Simulation summary

According to the study of a defect (r2SCAN+rVV10, against HSE06's band edges, with one trapped carrier's self-interaction removed), P incorporated on the S sublattice (P_S) in monoclinic Zn₂Al₂S₅ (C2) has a defect formation enthalpy at mid-gap EF under the growth conditions most favourable to the defect of 0.38 eV. At the the study of a defect (r2SCAN+rVV10, against HSE06's band edges) level, a H interstitial defect (Hᵢ) in hexagonal KZnSb (P6₃/mmc) shows a defect formation enthalpy at mid-gap EF under the growth conditions most favourable to the defect of 1.00 eV. According to the study of a defect (r2SCAN+rVV10, against HSE06's band edges, with one trapped carrier's self-interaction removed), Ge incorporated on the As sublattice (Ge_As) in orthorhombic K₂SiAs₂ (Ibam) has a defect formation enthalpy at mid-gap EF under the growth conditions most favourable to the defect of 0.59 eV. According to the study of a defect (r2SCAN+rVV10, against HSE06's band edges), a H interstitial defect (Hᵢ) in monoclinic BiCuO₂ (P2₁/m) has a defect formation enthalpy at mid-gap EF under the growth conditions most favourable to the defect of 0.63 eV. According to the study of a defect (r2SCAN+rVV10, against HSE06's band edges), Bi incorporated on the Pb sublattice (Bi_Pb) in rhombohedral Pb₃I₄Br₂ (R-3m) has a defect formation enthalpy at mid-gap EF under the growth conditions most favourable to the defect of 0.84 eV. According to the study of a defect (r2SCAN, against HSE06's band edges, with one trapped carrier's self-interaction removed), Tl on Pb's site in Pb3Ta2Nb2O13 (Cm) has a defect formation enthalpy at mid-gap EF under the growth conditions most favourable to the defect of 0.18 eV, an acceptor PL peak energy of 2.14 eV and a classical carrier capture barrier ΔEb of 1.58 eV. According to the study of a defect (r2SCAN, against HSE06's band edges, with one trapped carrier's self-interaction removed), N incorporated on the O sublattice (N_O) in rhombohedral Rb₂Sn₂O₃ (R-3m) has a defect formation enthalpy at mid-gap EF under the growth conditions most favourable to the defect of 1.98 eV, an acceptor PL peak energy of 0.76 eV and a classical carrier capture barrier ΔEb of 0.43 eV. At the the study of a defect (r2SCAN+rVV10, against HSE06's band edges) level, a H interstitial defect (Hᵢ) in orthorhombic CsRbS₂ (Pmmn) shows a defect formation enthalpy at mid-gap EF under the growth conditions most favourable to the defect of 0.88 eV. At the the study of a defect (r2SCAN, against HSE06's band edges) level, interstitial H in Ca4SiP4 (P-43n) shows a defect formation enthalpy at mid-gap EF under the growth conditions most favourable to the defect of 1.09 eV and a formation energy of H_i⁺ at the VBM of 0.12 eV. At the the study of a defect (r2SCAN+rVV10, against HSE06's band edges) level, interstitial H in Rb2AgSbCl6 (P21/c) shows a defect formation enthalpy at mid-gap EF under the growth conditions most favourable to the defect of 1.60 eV and a formation energy of H_i⁺ at the VBM of 0.79 eV. According to the study of a defect (r2SCAN, against HSE06's band edges), a H interstitial defect (Hᵢ) in delafossite CuGaO₂ (R-3m) has a defect formation enthalpy at mid-gap EF under the growth conditions most favourable to the defect of 1.72 eV. According to the study of a defect (r2SCAN+rVV10, against HSE06's band edges), interstitial H in Ca4Bi2Te (I-42d) has a defect formation enthalpy at mid-gap EF under the growth conditions most favourable to the defect of 0.74 eV.